Calculated properties

Ac$_{2}$MgSnO$_{6}$ in P2$_{1}$/c | r2SCAN + SOC | r2SCAN-calculated gap including spin-orbit effects 4.49 eV
Fr$_{2}$TlYF$_{6}$ in Fm-3m | r2SCAN + SOC | r2SCAN-calculated gap including spin-orbit effects 5.04 eV
Sr$_{2}$P$_{7}$I in P2$_{1}$3 | r2SCAN + SOC | r2SCAN-calculated gap including spin-orbit effects 2.33 eV
Ra$_{3}$Y$_{2}$O$_{5}$Cl$_{2}$ in I4/mmm | r2SCAN + SOC | r2SCAN-calculated gap including spin-orbit effects 4.45 eV
C8H18O4S4 in C2/c | r2SCAN + SOC | r2SCAN-calculated gap including spin-orbit effects 4.27 eV
Cd$_{2}$Sn$_{3}$O$_{8}$ in C2/m | r2SCAN + SOC | r2SCAN-calculated gap including spin-orbit effects 1.88 eV
Cs$_{4}$AuICl$_{2}$ in I4/mmm | r2SCAN + SOC | r2SCAN-calculated gap including spin-orbit effects 3.42 eV
TlPa(BO$_{3}$)$_{2}$ in C2/c | r2SCAN + SOC | r2SCAN-calculated gap including spin-orbit effects 3.26 eV
Ba$_{2}$(CN$_{2}$)BrCl in Cm | r2SCAN + SOC | r2SCAN-calculated gap including spin-orbit effects 4.44 eV
Li$_{2}$BaAsP in I4mm | r2SCAN + SOC | r2SCAN-calculated gap including spin-orbit effects 0.53 eV
KLiThS$_{3}$ in Cmcm | r2SCAN + SOC | r2SCAN-calculated gap including spin-orbit effects 3.21 eV
Ba$_{2}$SrMoO$_{6}$ in P2$_{1}$/c | r2SCAN + SOC | r2SCAN-calculated gap including spin-orbit effects 2.64 eV
C$_{4}$H$_{10}$ClF$_{2}$N in P2$_{1}$/c | r2SCAN + SOC | r2SCAN-calculated gap including spin-orbit effects 6.32 eV
LaNb$_{7}$O$_{12}$ in P2$_{1}$/c | r2SCAN + SOC | r2SCAN-calculated gap including spin-orbit effects 0.61 eV
SrAc$_{2}$H$_{8}$ in Immm | r2SCAN + SOC | r2SCAN-calculated gap including spin-orbit effects 2.02 eV
Ba$_{2}$Ti$_{6}$O$_{11}$N$_{2}$ in Cm | r2SCAN + SOC | r2SCAN-calculated gap including spin-orbit effects 2.23 eV